First-principles data

With r²SCAN, we obtain for near-interfacial V_O defect containing 2 added H atoms, a-SiO2 on a-InGaZnO4 (2.2 Å into the amorphous InGaZnO4 from interface 2) (remark: one site in one model; the defect moves or rebonds away from this site; an unsure charge correction; a lower structure may be missing; the passivant doesn't stay bonded at the defect; a nearby site is lower; a lower state of another sort isn't counted; includes a wider rearrangement of the stack; not checked against measurements) an E_b (positive = bound) vs. 2 isolated interstitial H atoms 6.0 Å into a-InGaZnO4, E_F at the VBM of a-InGaZnO4 of 0.00 eV, an interstitial-H binding energy (positive if bound) relative to 2 separate H_i 6.0 Å into amorphous InGaZnO4, Fermi energy at the a-InGaZnO4 gap center of 0.00 eV and a BE (positive if bound) vs. 2 separate interstitial H 6.0 Å into a-InGaZnO4, E_F set at the a-InGaZnO4 CBM of 0.00 eV.